DFT-r2SCAN predicts that the (001) surface of BiIn2Te3 in Immm (remark: on (001), O next to In, H to Te) has a r2SCAN activation energy for dissociation of adsorbed H2O of 1.05 eV, a r²SCAN barrier height Eb for dissociative chemisorption of gaseous H2O of 0.67 eV, a DFT-r2SCAN energy of side-by-side H2O dissociation products of 0.62 eV and an ETS(H2O dissociation, r²SCAN) of 0.669 eV. DFT-r2SCAN predicts that the MAX-phase chromium aluminium carbide (10-10) surface (remark: on (10−10), O nearest to Al, H to Cr) has a r2SCAN activation energy for dissociation of adsorbed H2O of 0.74 eV, a r²SCAN barrier height Eb for dissociative chemisorption of gaseous H2O of 0.10 eV and an ETS(H2O dissociation, r²SCAN) of 0.098 eV. DFT-r2SCAN predicts that the ScCoGe (1 0 1) surface in #62 (remark: on (101), O next to Sc, H to Co and Sc) has a r2SCAN activation energy for dissociation of adsorbed H2O of 0.21 eV and an ETS(H2O dissociation, r²SCAN) of -0.733 eV. DFT-r2SCAN predicts that the BaAu3Ge (1 1 2) surface in #107 (remark: on the Ge side of (112), O next to Ba, H to Ge) has a r2SCAN activation energy for dissociation of adsorbed H2O of 1.05 eV, a r²SCAN barrier height Eb for dissociative chemisorption of gaseous H2O of 0.31 eV and an ETS(H2O dissociation, r²SCAN) of 0.311 eV.